DFT results

Compound	Space group	Functional	Remark	Excess enthalpy over a mechanical mixture of R3m Cd3Zn2SeTe4 and R3m Cd3Zn2SeS4 [meV atom⁻¹]
Cd6Zn4Se2Te5S3	Pm	DFT (r2SCAN)	doubtful: it includes the strain energy of another functional's geometry	33.45